Crystal	Space group	Functional	⟨ε2^inter⟩ (800–2500 nm)
hexagonal Fe3 Mn1	P6_3/mmc, no. 194	DFT (r2SCAN)	45
tetragonal Cu4 Ge3 In1 La2	P-4m2, no. 115	DFT (r2SCAN)	25
monoclinic C2 V3	P2_1/m, no. 11	DFT (r2SCAN)	39
orthorhombic Ca1 S3 Sb1	Pnma, no. 62	DFT (r2SCAN)	8.2